First-principles data

r²SCAN run on Pb4Mg2Se5Te in P-3m1, on the lattice of Pb4Cd2Se5Te finished: mean distance to the nearest neighbour = 3.004 Å, mean distance from the Mg site to its 6 nearest neighbours = 2.940 Å
r²SCAN run on PbCd2SeTe2 in I4/mmm, on the lattice of PbGe2SeTe2 finished: mean distance to the nearest neighbour = 2.964 Å, mean distance from the Cd site to its 6 nearest neighbours = 3.018 Å
r²SCAN run on orthorhombic Si8C2SnGe5 in Fmm2, orthorhombic, +1.5% shear strain between [100] and [010] finished: mean distance to the nearest neighbour = 2.265 Å, shortest distance from Ge to its first shell of neighbours = 2.341 Å, longest distance from Ge to its first shell of neighbours = 2.364 Å
HSE run on tetragonal RbCuSi2 (rubidium copper silicide) in P4_2/mmc, tetragonal (remark: doubtful: two programs disagree under PBEsol) finished: mean distance to the nearest neighbour = 2.588 Å, lattice constant c = 8.610 Å
r²SCAN+rVV10 run on monoclinic PtSnSe3 (platinum tin selenide) in C2/m, monoclinic, +1.8% shear strain between [100] and [010] finished: mean distance to the nearest neighbour = 2.487 Å, shortest distance from Se to its first shell of neighbours = 2.460 Å, longest distance from Se to its first shell of neighbours = 2.586 Å
GGA-PBEsol run on Fe4Cd3Ge in P4/mmm, on the lattice of Fe4Al3Ge finished: mean distance to the nearest neighbour = 2.433 Å, mean distance from the Cd site to its 8 nearest neighbours = 2.503 Å
GGA-PBEsol run on monoclinic V-Fe-Pd-Ni compound VFePdNi in P2/m, monoclinic, on the lattice of MnFePdNi finished: mean distance to the nearest neighbour = 2.587 Å, mean distance from the V site to its 12 nearest neighbours = 2.607 Å
r²SCAN run on HfZr2Ni4As4 in Pm, on the lattice of HfZr2Pd4As4 finished: mean distance to the nearest neighbour = 2.545 Å, mean distance from the Ni site to its first shell of neighbours = 2.752 Å
r²SCAN run on orthorhombic Ti-Mo-Ni-Pt compound TiMo5NiPt in Pmm2, orthorhombic, on the lattice of TiTa5NiPt finished: mean distance to the nearest neighbour = 2.569 Å, mean distance from the Mo site to its 14 nearest neighbours = 2.959 Å
rev-vdW-DF2 run on monoclinic GaAs3Sb4Se4Te8 in Pm, monoclinic, on the lattice of In3GaSb4Se4Te8 finished: mean distance to the nearest neighbour = 2.875 Å, mean distance from the As site to its 6 nearest neighbours = 2.929 Å
r²SCAN run on Ti2GaN MAX phase, +1.6% uniaxial strain along [1-100], other dimensions held finished: mean distance to the nearest neighbour = 2.257 Å, shortest distance from Ti to its first shell of neighbours = 2.084 Å, longest distance from Ti to its first shell of neighbours = 2.099 Å
r²SCAN+rVV10 run on ZrSn3Se6Te2 in P3m1, on the lattice of ZrPt3Se6Te2 finished: mean distance to the nearest neighbour = 2.705 Å, mean distance from the Sn site to its 6 nearest neighbours = 2.734 Å